formula & space group & system & functional & remark & result \\
\hline
Y$_{2}$Sb$_{2}$B$_{3}$N$_{3}$Te$_{6}$ & P3, #143 & - & rev-vdW-DF2 & - & net moment 0.00 μB per atom \\
Zn$_{3}$BeS$_{4}$ & Pmn2$_{1}$, #31 & - & r²SCAN & - & shear modulus 42 GPa; Young's modulus 107 GPa \\
Ca4NiO3 & P4mm & - & LDA & - & density 3.85 g/cm³; energy above competing phases 120 meV/atom; states at Fermi level 0.09 per eV per atom \\
ScNbN2 & C2/m & no spin & r²SCAN & - & density 6.31 g/cm³; cohesive energy 6.75 eV/atom; states at Fermi level 0.297 per eV per atom \\
Ti4NbCN4 & P63mc & - & r²SCAN & - & density 5.95 g/cm³; energy above competing phases 19 meV/atom; cohesive energy 6.86 eV/atom; states at Fermi level 0.44 per eV per atom \\
Mg$_{5}$Al$_{6}$O$_{14}$ & C2/m, #12 & - & HSE06 & - & calculated least direct gap 6.62 eV \\
HfTi$_{2}$O$_{6}$ & Pbcn, #60 & - & r²SCAN & - & bulk modulus 174 GPa \\
B2 ReAl & - & - & r²SCAN & - & volume 14.1 Å³ per atom \\
Rb3Cu5Se5 & C2221 & - & PBEsol & - & density 4.20 g/cm³; energy above competing phases 85 meV/atom; states at Fermi level 0.28 per eV per atom \\
Sr2Cu2O5 & P2/c & - & r²SCANh & - & calculated least direct gap 1.69 eV; density 4.88 g/cm³; energy above competing phases 84 meV/atom \\
Ti$_{2}$NbCN$_{2}$ & P6$_{3}$mc, #186 & - & PBEsol & - & bulk modulus 304 GPa \\
GeAs & Fm-3m & - & r²SCAN & - & energy of formation 0.15 eV per atom \\
YAl(BO$_{3}$)$_{2}$ & R$\bar{3}$, #148 & - & r²SCAN & - & energy of formation -3.16 eV per atom \\
Cu2TiTa3O11 & Cc & temperature: 300 & r²SCAN+U & without scattering by spins & mean lattice thermal conductivity with one isotope of each element at 300 K by the Boltzmann equation in r2SCAN+U 1.95 W/(m K) \\
Si29C31 & Cm & - & r²SCAN & - & net moment 0.00 μB per atom \\
Si$_{3}$As$_{4}$O$_{12}$ & C2, #5 & gap: HSE06 & the Bethe-Salpeter equation (on r²SCAN's bands) & - & binding energy of the lowest singlet exciton by the Bethe-Salpeter equation 1.169 eV; height of the first bright exciton above the lowest singlet 0.000 meV; separation of the lowest singlet from the first that isn't dark 0.000 meV; total oscillator strength of the first bright exciton 1.75 per nm³; best-polarised oscillator strength of the first bright exciton 5.3 per nm³; height of the lowest singlet exciton above the lowest triplet 614.7 meV \\
MoTcSi & Pnma, #62 & - & r²SCAN & - & net moment 0.00 μB per atom \\
Tl4SnTe3 & I4/mcm & - & r²SCAN+rVV10 & - & net moment 0.00 μB per atom \\
MgInAl$_{2}$As$_{3}$Se & Pmm2, #25 & - & HSE06 & - & net moment 0.00 μB per atom \\
(111)-oriented Y$_{3}$Se$_{4}$ surface & Cmmm, #65 & - & r²SCAN & - & surface energy 0.66 J/m² \\
Sr$_{3}$Ca$_{2}$Hf$_{4}$O$_{13}$ & Cmc2$_{1}$, #36 & - & HSE06 & - & volume 13.7 Å³ per atom \\
ordered In$_{0.25}$Ga$_{0.75}$N & Pmn2$_{1}$, #31 & - & an optimally tuned hybrid (PBE-based, with a spin-orbit correction) & - & calculated excess of the least direct gap over the band gap, by the optimally tuned hybrid 0.00 eV \\
ordered Mg$_{0.5}$Zn$_{0.5}$Se & R3m, #160 & - & r²SCAN+rVV10 & - & energy of formation -1.12 eV per atom \\
K3Sb7O9S3 & P63 & - & r²SCAN's bands fitted to HSE06's (with spin-orbit coupling) & - & band gap of the bands used, in HSE06 with spin-orbit coupling 2.49 eV \\